DFT results

crystal, space group, system, functional, remark, result, measured
orthorhombic intermetallic Ba2Pt5Cu5, Pmmm, "neutral missing Pt atom (v_Pt) (next to 4 Cu and 4 Pt), periodic cell with 24 atoms", r2SCAN, -, electronic DOS in a window of about ±0.4 eV centered on the Fermi energy 0.341 states/eV per atom, -
Hf3PTe3, P21/m, "neutral Te interstitial, 28-atom cell", BEEF-vdW, -, electronic DOS in a window of about ±0.4 eV centered on the Fermi energy 0.387 states/eV per atom, -
YAgAl, P31m, "Mg substituting for Ag (next to 6 Al and 3 Y), 1 in 9", r2SCAN, -, electronic DOS in a window of about ±0.4 eV centered on the Fermi energy 0.530 states/eV per atom, -
tetragonal intermetallic TaW6Al, P4/mmm, "Ge atom occupying an Al lattice site (Ge_Al), 1 out of 4", HSE06, -, electronic DOS in a window of about ±0.4 eV centered on the Fermi energy 0.536 states/eV per atom, -
Ti4Rh5Cu, P4/mmm, -, r2SCAN, -, electronic DOS in a window of about ±0.4 eV centered on the Fermi energy 0.810 states/eV per atom, -
tetragonal intermetallic LiTiPtGa, P4/nmm, -, r2SCAN, -, electronic DOS in a window of about ±0.4 eV centered on the Fermi energy 0.412 states/eV per atom, -
L12 Ni3Fe, Pm-3m, -, TM, -, electronic DOS in a window of about ±0.4 eV centered on the Fermi energy 0.766 states/eV per atom; spin polarization near the Fermi level -62.03 %; maximum spin magnetic moment on a single atom 2.912 Bohr magnetons, "ordered moment = 2.97 μB (Cu3Au type (L1_2), for Fe, 298 K, neutron diffraction and magnetization)"
Ti2C, I41/amd, "Mg substituting for Ti, 1 in 16", r2SCAN, -, electronic DOS in a window of about ±0.4 eV centered on the Fermi energy 0.555 states/eV per atom, -
orthorhombic ruthenium diboride, -, "Ca atom occupying a Ru lattice site (Ca_Ru), 1 out of 8", TM, -, electronic DOS in a window of about ±0.4 eV centered on the Fermi energy 0.281 states/eV per atom, -
tetragonal intermetallic Sr2AgGa3Al4, P-4m2, "Li atom occupying an Ag lattice site (Li_Ag), 1 out of 4", PBEsol, doubtful, electronic DOS in a window of about ±0.4 eV centered on the Fermi energy 0.268 states/eV per atom, -
tetragonal TaSiC2, P-4m2, "Nb atom occupying a Ta lattice site (Nb_Ta), 1 out of 8", PBEsol, -, electronic DOS in a window of about ±0.4 eV centered on the Fermi energy 0.282 states/eV per atom, -
tetragonal magnesium iron rhodium germanide Mg2FeRh4Ge, P4/mmm, "neutral antisite Rh on the Mg sublattice (Rh_Mg) (site 1 of 2), periodic cell with 32 atoms", r2SCAN+rVV10, -, electronic DOS in a window of about ±0.4 eV centered on the Fermi energy 0.323 states/eV per atom; spin polarization near the Fermi level -5.72 %; total spin moment per cell 18.07 Bohr magnetons; maximum spin magnetic moment on a single atom 3.554 Bohr magnetons, -
cubic rubidium osmium fluoride Rb2OsF6, Fm-3m, -, vdW-DF-cx, -, electronic DOS in a window of about ±0.4 eV centered on the Fermi energy 0.466 states/eV per atom; spin polarization near the Fermi level -99.21 %; maximum spin magnetic moment on a single atom 1.451 Bohr magnetons, -
Cs3As, P63cm, "neutral As vacancy, 24-atom cell", PBEsol, -, electronic DOS in a window of about ±0.4 eV centered on the Fermi energy 0.410 states/eV per atom, -
tetragonal intermetallic NbPd14Ag, P4/mmm, -, r2SCAN, -, electronic DOS in a window of about ±0.4 eV centered on the Fermi energy 1.013 states/eV per atom, -
orthorhombic intermetallic TiNbW2Al12, Pmmm, "neutral antisite Nb on the W sublattice (Nb_W), periodic cell with 32 atoms", mBEEF, -, electronic DOS in a window of about ±0.4 eV centered on the Fermi energy 0.255 states/eV per atom, -